[HSE06 on r2SCAN geometries] low-density amorphous structure of InGaZnO₄ at 5.53 grams per cubic centimetre, O atom (bonded to 1 Ga and 3 Zn; 3.10 Å from the defect) at an O vacancy (charge +2; the missing O was bonded to 1 In, 1 Ga and 1 Zn; nearest metals Zn at 2.4 Å, In at 2.5 Å, Ga at 2.7 Å, Zn at 3.0 Å and In at 3.2 Å) (remark: such values missed their lab check; a learned potential made the glass): quadrupole coupling C_Q of ¹⁷O = -2.52 MHz